- HfWTi2O8, (100)-oriented film, thickness ≈ 10 Å, indexed as {100} in the underlying tetragonal cell, Se substituted for the outermost O: GGA-PBEsol electron work function 5.3 eV
- Ba2Fe2OSe2F2(100) surface (space group I4/mmm, no. 139), 6.2-Å-thick slab: r²SCAN electron work function 2.9 eV